## InGaZnO4 (space group P2/m), Li on Zn's site next to a vacancy of O, Ga and Zn ordered in rows, charge 0, spin 1/2, on the O site with 3 In and 1 Zn at a mean 2.12 Å, about Cs symmetry
r2SCAN on HSE06 geometries results
remark: this charge is never the stable one
integrated spin density summed over all Ga sites: 0.02 electrons
integrated spin density summed over all In sites: 0.45 electrons
integrated spin density summed over all Li sites: 0.04 electrons
integrated spin density summed over all O sites: 0.48 electrons
integrated spin density summed over all Zn sites: 0.02 electrons

## α-GaN, point defect Ni(i), charge +2, spin 1, about C3v symmetry
r2SCAN on HSE06 geometries results
integrated spin density summed over all Ga sites: 0.06 electrons
integrated spin density summed over all N sites: 0.53 electrons
integrated spin density summed over all Ni sites: 1.41 electrons

## monoclinic Ga2O3, Mg(Ga)–V(O), charge 0, spin 1/2, on the O site with 3 Ga at a mean 1.91 Å and the Ga site with 6 O at a mean 2.00 Å, about C1 symmetry
hybrid DFT (HSE06) results
remark: this charge is never the stable one
integrated spin density summed over all Ga sites: 0.60 electrons
integrated spin density summed over all Mg sites: 0.06 electrons
integrated spin density summed over all O sites: 0.34 electrons